{"compound": "In2Ga2P3As", "space_group": "P3m1", "system": "neutral As-on-P antisite (site 4 of 6), 48-atom cell", "method": "r2SCAN meta-GGA", "computed largest gap near E_F [eV]": 0.587, "computed energy gap between occupied and unoccupied states [eV]": 0.587}
{"compound": "AlInMg3N4", "space_group": "Cc", "system": "neutral V_N center (next to 2 Al and 3 Mg), 36-atom cell, from the pure elements", "method": "HSE06 hybrid DFT", "remark": "doubtful: it includes the strain energy of another functional's geometry", "E_form [eV]": 4.70}
{"compound": "Sn3Ge7Si2", "space_group": "P3m1", "system": "neutral Ge_Sn center (next to 1 Ge and 3 Sn), 36-atom cell", "method": "vdW-DF-cx", "remark": "doubtful", "density of states within about 0.4 eV of the Fermi energy [states/eV per atom]": 0.133}
{"compound": "Pd4TaMg3", "space_group": "P4/mmm", "system": "(110) slab, 6.2 Å film", "method": "HSE06 hybrid DFT", "density of states within about 0.2 eV of the Fermi energy [states/eV per atom]": 0.359}
{"compound": "La2GdO3", "space_group": "P-3m1", "system": "(10-10) slab, 6.1 Å film", "method": "HSEsol", "remark": "doubtful: it includes the strain energy of another functional's geometry", "surface energy [J m-2]": 1.25}
{"compound": "PtSnGe", "space_group": "F-43m", "system": "(110) slab, 8.8 Å film", "method": "GGA-PBEsol", "computed energy band gap [eV]": 0.00}
{"compound": "Al4Cu", "space_group": "I4/mmm", "system": "(110) slab, 8.0 Å film", "method": "GGA-PBEsol", "surface energy [J m-2]": 1.17}
{"compound": "Zr4HfC5", "space_group": "I4/mmm", "method": "HSE06 hybrid DFT", "density of states within about 0.4 eV of the Fermi energy [states/eV per atom]": 0.097}